MnSi2 (P6222); r2SCAN meta-GGA; net spin moment: 0.33 μB/atom
rock-salt lanthanum monoxide, ε_biax = -1.5% in the (001) plane; r2SCAN meta-GGA (remark: doubtful); bulk resistivity at room temperature: 29.8 μΩ-cm [experiment: unstrained LaO (NaCl type, Fm-3m): resistivity = 270 μΩ cm (300 K)]
BaSr₂Ga (P4/mmm, No. 123); HSE06 hybrid DFT; elastic-constant Debye temperature T_D: 157.6 K
In₃Al₄P₇ (R3m, No. 160); DFT (PBEsol); lowest Γ-point phonon frequency excluding acoustic modes (imaginary reported as negative): 36.72 cm^-1; average high-frequency dielectric constant: 9.303; average κ_L at 300 K: 27.85 W/m·K; lattice thermal conductivity perpendicular to the c axis at 300 K: 33.68 W/m·K; lattice thermal conductivity in the c direction at 300 K: 16.20 W/m·K; κ_l,avg (300 K, no isotope scattering): 27.93 W/m·K